DFT results

Sc$_{4}$AgAl$_{3}$ [Pmmm, #47], neutral point defect Al$_{\mathrm{Sc}}$ (next to 4 Ag and 4 Al), cell size N$_{atoms}$ = 32 by GGA-PBEsol -> mean density of states in a window of roughly ±0.4 eV centred on E$_{F}$ 0.674 states/eV per atom
NbNi$_{2}$ [I4/mmm, #139], (001) facet, 3.9 Å thick film by GGA-PBEsol -> work function φ 5.0 eV
Hf$_{3}$Zr$_{4}$TiN$_{8}$ [Cm, #8] by PBEsol+DMFT -> largest persistent d-electron local moment in the paramagnet 0.083 μB, highest instantaneous on-site magnetic moment of the d electrons 1.389 μB
V$_{2}$CS [P6$_{3}$/mmc, #194], point defect Zr$_{\mathrm{V}}$, 1/16 substitution by WC (remark: doubtful: it includes the strain energy of another functional's geometry) -> substitution energy -0.7 eV